Task: estimate the RPBE result for O on S's site next to P on S's site in 2H-MoS2 in P63/mmc (2H polytype, at the measured lattice, charge -1, C3v symmetry).
Answer: average distance between the defect O atom and 3 neighboring Mo atoms 2.078 Å and average distance between the defect P atom and 3 neighboring Mo atoms 2.450 Å